{"formula": "hexagonal WSi₂", "sg": "P6₂22, hexagonal", "case": "(0001) surface plane, 4.4 Å film", "xc": "PET-MAD-S 1.6 (machine-learned potential)", "γ_surf [J m-2]": 2.13}
{"formula": "BaRhAgAs₂ (barium rhodium silver arsenide)", "sg": "I4̄m2, tetragonal", "case": "(100) surface plane, 4.4 Å film", "xc": "PBEsol", "remark": "doubtful: it includes the strain energy of another functional's geometry", "γ_surf [J m-2]": 0.65}
{"formula": "ZnGeN₂", "sg": "R3m, rhombohedral", "case": "(112̄0) surface plane, 8.1 Å film", "xc": "LDA+U", "remark": "doubtful: it includes the strain energy of another functional's geometry", "γ_surf [J m-2]": 1.66}
{"formula": "CoRhAl2", "sg": "P4/mmm", "case": "(110) surface, 4.2 Å film", "xc": "r²SCAN+rVV10", "remark": "doubtful: it includes the strain energy of another functional's geometry", "γ_surf [J m-2]": 2.41}
{"formula": "KFeCl3", "sg": "Pnma", "case": "(001) surface, 7.1 Å film", "xc": "LDA", "remark": "doubtful: it includes the strain energy of another functional's geometry", "γ_surf [J m-2]": 0.36}
{"formula": "intermetallic WPt₃", "sg": "I4/mmm, tetragonal", "case": "(100) surface plane, 7.8 Å film", "xc": "PBEsol", "remark": "doubtful: it includes the strain energy of another functional's geometry", "γ_surf [J m-2]": 2.74}
{"formula": "NbIrSi (niobium iridium silicide)", "sg": "Pnma, orthorhombic", "case": "(001) surface plane, 7.3 Å film", "xc": "PBEsol", "γ_surf [J m-2]": 3.06}
{"formula": "intermetallic NbW", "sg": "Cmmm, orthorhombic", "case": "(010) surface plane, 4.5 Å film", "xc": "LDA", "γ_surf [J m-2]": 3.03}
{"formula": "SrGe2", "sg": "P-3m1", "case": "(11-20) surface, 10.3 Å film", "xc": "revTPSS", "remark": "doubtful: it includes the strain energy of another functional's geometry", "γ_surf [J m-2]": 0.64}
{"formula": "CuPt-ordered InGaP₂", "case": "(112̄0) surface plane, 4.0 Å film", "xc": "PBE", "remark": "doubtful: it includes the strain energy of another functional's geometry", "γ_surf [J m-2]": 0.49}
{"formula": "RbSn3", "sg": "P63/mmc", "case": "(0001) surface, 5.4 Å film", "xc": "PBEsol", "γ_surf [J m-2]": 0.26}
{"formula": "ZrSiC2", "sg": "P63mc", "case": "(10-10) surface, 5.7 Å film", "xc": "PET-MAD-S 1.6 (machine-learned potential)", "γ_surf [J m-2]": 1.42}